DFT results

1T-HfS2 in P-3m1, Ti substituting for Hf, 1 in 9; r2SCAN+D3(BJ)-ATM+SOC (remark: doubtful: it includes the strain energy of another functional's geometry); ΔE_sub 1.07 eV
ordered Ga0.75Al0.25N in P-43m, point defect Si_Al, 1 in 4; DFT (LDA) (remark: doubtful: it includes the strain energy of another functional's geometry); ΔE_sub 1.90 eV
CuZnO2 in P3m1, Cl substituting for O (site 2 of 6), 1 in 18; SevenNet-l3i5 (machine-learned potential); ΔE_sub 0.61 eV
GaAlP2 in P3m1, Pb substituting for Al (site 2 of 3), 1 in 9; PBEsol+D3(BJ) (remark: doubtful: it includes the strain energy of another functional's geometry); ΔE_sub 2.43 eV
ordered Zr0.5Ti0.5S2 in P-3m1, point defect Nb_Zr, 1 in 4; r2SCAN+rVV10 (remark: doubtful: it includes the strain energy of another functional's geometry); ΔE_sub 1.84 eV
ordered Mg2Ge0.5Sn0.5O4 in P3m1, point defect Ag_Mg (site 2 of 2), 1 in 8; DFT (LDA); ΔE_sub 6.45 eV
In5AlP6 in Pm, point defect S_P (site 3 of 6), 1 in 12; PBE+D4 (remark: doubtful: it includes the strain energy of another functional's geometry); ΔE_sub -0.11 eV
ordered Ga0.5Al0.5As0.5Sb0.5 in R3m, point defect Se_As, under +2% of biaxial strain in the (0001) plane (on the ordered crystal's own axes), 1 in 7; DFT-PBE; ΔE_sub 0.27 eV
ordered InAs0.25P0.75 in P-43m, point defect Si_P, 1 in 12; PET-OMAD-S (machine-learned potential); ΔE_sub 1.38 eV
sulvanite Cu3NbSe4 in P-43m, Te substituting for Se, 1 in 16; BLYP (remark: doubtful: it includes the strain energy of another functional's geometry); ΔE_sub 0.50 eV
Ti2NbN3 in I4/mmm, point defect Sn_Nb, 1 in 5; MACE-MPA-0 (machine-learned potential); ΔE_sub 4.50 eV
InGa2N3 in I-4m2, point defect Sn_Ga, under +2% of biaxial strain in the (001) plane (on the ordered crystal's own axes), 1 in 10; DFT-r2SCAN (remark: doubtful: it includes the strain energy of another functional's geometry); ΔE_sub 2.08 eV